{"compound": "Rh3Zn2In", "space_group": "P4/mmm", "method": "PBEsol+SOC", "D(E) averaged from about 0.2 eV below to about 0.2 eV above EF [states/eV per atom]": 0.431}
{"compound": "SnGa2CuSr", "space_group": "#44", "system": "lattice fixed to that of SrAuGa2Sn", "method": "HSE06 hybrid DFT", "calculated energy band gap [eV]": 0.0}
{"compound": "L21 Co2MnGe", "system": "pressurized to 7.5 GPa", "experimental value": "Co2MnGe (Fm-3m) at ambient pressure: saturation moment per atom = 1.27 μB (magnetisation measurement)", "method": "HISS", "remark": "doubtful: the run may have ended in a false, metastable or unconverged electronic or spin state", "net magnetization [μ_B/atom]": 1.5}
{"compound": "SnMgPb3Te5", "space_group": "#160", "method": "HSE06 hybrid DFT", "calculated energy band gap [eV]": 0.9}
{"compound": "Mg4SiGeO8", "space_group": "#216", "method": "r2SCAN meta-GGA", "average volume per atom [Å3/atom]": 10}
{"compound": "HgCd2MgS4", "space_group": "#121", "method": "HSE06 hybrid DFT", "calculated energy band gap [eV]": 2.2}
{"compound": "Ir6Ti4LaCa", "space_group": "#139", "method": "DFT (PBEsol)", "incompressibility [GPa]": 174}
{"compound": "VNb3Ta2AsP5", "space_group": "#8", "method": "vdW-DF3-opt2", "D(E) averaged from about 0.4 eV below to about 0.4 eV above EF [states/eV per atom]": 0.303}
{"compound": "Zr3HfN4", "space_group": "Pmm2", "method": "DFT (PBEsol)", "wavenumber of the lowest-lying optical phonon at the Brillouin zone centre (negative if imaginary) [cm⁻¹]": 152.2, "λep": 0.350, "electron mean free path at room temperature [nm]": 9.733}
{"compound": "ScTeH", "space_group": "#187", "method": "PBE0", "average volume per atom [Å3/atom]": 16}
{"compound": "PdMnO4", "space_group": "#2", "method": "r²SCAN+rVV10", "largest local spin magnetic moment μ_spin [μ_B]": 2.662}
{"compound": "Sn2LiBr5", "space_group": "#1", "method": "DD-r²SCANH+SOC", "calculated energy band gap [eV]": 3.0}
{"compound": "MgZrTeO6", "space_group": "P312", "system": "+1% biaxial strain in the (11-20) plane", "method": "HSE06 hybrid DFT", "average volume per atom [Å3/atom]": 12}
{"compound": "Ti2Rh4SiGe", "space_group": "Cmmm", "system": "-0.75% biaxial strain in the (001) plane", "method": "PET-OMat-S (machine-learned potential)", "average volume per atom [Å3/atom]": 14}
{"compound": "L12 GaFe3", "system": "under +4.5% shear between [001] and [110]", "method": "vdW-DF-cx", "calculated energy band gap [eV]": 0.0}
{"compound": "Fe6La3Si2Ge", "space_group": "#12", "method": "r2SCAN meta-GGA", "net magnetization [μ_B/atom]": 0.9}